Computed values

When Cd3SnSeTe3 in R3m (on the lattice of Cd3ZnSeTe3) is calculated with HSE06 (remark: without LO-TO splitting), the top optical phonon is 184 cm-1.
When ZrPt2S2Se4 in P3m1 (+3% shear deformation between [11-20] and [1-100]) is calculated with rVV10, the density of states within about 0.2 eV of the Fermi level is 0.143 states/eV per atom, the energy relative to the unstrained cell is 3.112 meV/atom and the shear stress is 1.495 GPa.
We ran AM05 on LiTi2C in Cm and found that its computed band gap is 0.00 eV.
We ran RPA@r2SCAN on Zr2ZnN in R-3m (remark: doubtful: it includes the strain energy of another functional's geometry) and found that its energy of formation is -1.01 eV/atom.
When Al4LaY in F-43m is calculated with r2SCAN (remark: without LO-TO splitting), the top optical phonon is 353 cm-1.
When Ba2TlNbO6 in I4/m is calculated with PBEsol, the lowest optical phonon at the zone centre (negative if imaginary) is 25.51 cm⁻¹, the mean electronic relative permittivity is 5.676, the long-wavelength refractive index (mean over directions) is 2.382 and the birefringence (extraordinary less ordinary index) is 0.021.
We ran SevenNet-l3i5 (machine-learned potential) on AlGa2PBi2 in I-4m2 and found that its elastic constant C44 is 23.24 GPa, its Poisson's ratio (Hill average) is 0.333, its longitudinal speed of sound in a polycrystal is 3.378 km/s, its transverse speed of sound in a polycrystal is 1.691 km/s and its elastic Debye temperature is 185.0 K.
When AlSb (+1.5% shear deformation between [110] and [001]) is calculated with HSE06, the lowest optical phonon at the zone centre (negative if imaginary) is 317.5 cm⁻¹.